Calculated properties

compound	symmetry	functional	remark	heat of formation [eV per atom]
rhombohedral SnGe	R-3m	PBEsol	doubtful: it includes the strain energy of another functional's geometry	0.04